compound	case	functional	remark	binding energy offset of the hafnium 4f7/2 photoemission peak from the substrate's own peak [eV]
fluorinated monoclinic HfO₂(1̄11) with a surface F density of 18.3 × 10¹⁴ cm⁻²	surface Hf atom (bonded to 4 F and 4 O; 2.2 Å below the adsorbate-free surface's top heavy atom) beside intact adsorbed HCOOH, coverage 0.76 per nm²	HSE06 ΔSCF on r2SCAN+rVV10 geometries	its lab check passed, but had no case like this; the surface is metastable, as it has a lower form; a bond of the surface opens; less sure for a transition metal in a compound	0.98